crystal  system  theory  remark  electron affinity [eV]
ordered In$_{0.375}$Ga$_{0.625}$Se  two-dimensional crystal, -1% in-plane biaxial strain  HSE06@PBE  doubtful  3.33
InTe  two-dimensional crystal, +2% in-plane biaxial strain  PW91  -  4.36
ordered Ge$_{0.5}$Sn$_{0.5}$O  two-dimensional crystal  GGA-PBEsol  -  2.52
MoTe2  sheet  AM05  -  3.66
BiInSe$_{3}$  two-dimensional crystal  PBEsol+D3  doubtful  4.57
InSbSe$_{3}$  two-dimensional crystal  GGA-PBE  doubtful  5.11
CaH$_{4}$MgO$_{4}$  two-dimensional crystal, lattice fixed to that of CaH$_{4}$CdO$_{4}$  r²SCAN  -  0.93
ZrSnS$_{4}$  two-dimensional crystal  GGA-PBE  -  6.28
CrMoO$_{6}$  two-dimensional crystal  GGA-PBEsol  doubtful  7.41
ZrNBr  two-dimensional crystal, -2% in-plane biaxial strain  HSE  -  4.10
ordered InSe$_{0.5}$S$_{0.5}$  two-dimensional crystal  r²SCAN  doubtful  4.42
SnSe$_{2}$  two-dimensional crystal  GGA-PBE  -  5.26
SnGeBi$_{4}$Te$_{8}$  two-dimensional crystal, +3.6% in-plane biaxial strain  GGA-PBE  -  4.75
WMoSe$_{3}$Te  two-dimensional crystal  GGA-PBEsol  doubtful  3.97
PbO  two-dimensional crystal  GGA-PBEsol  -  2.05
GeP  two-dimensional crystal  WC  -  3.97